First-principles data

Formula	Symmetry	System	Theory	Remark	Calculated E_gap [eV]
AlGaZnO4	R3m	-	PBE	-	1.83
InAg3O2	R-3m	at 7.5 GPa	HSE03	-	0.00
In6PtGe2O9	Fm-3m, no. 225	+1.5% biaxial strain parallel to (001), zero out-of-plane strain	HSE06@PBE	-	2.06
YGa3Al4N8	Pm, no. 6	-	PBEsol	-	2.29
Al3BN4	P3m1	-	LDA	-	4.50
PtPdSe4	P21/c	+1% biaxial strain in the (001) plane	LDA (VWN)	doubtful: the gap is so narrow that the bands may be crossed or inverted	0.05
ZrIr3Si3Ge	Pm, no. 6	-	PBEsol	-	0.00
InAl3N4	P3m1, no. 156	at p = 10 GPa	GW (G0W0@PBE)	-	2.75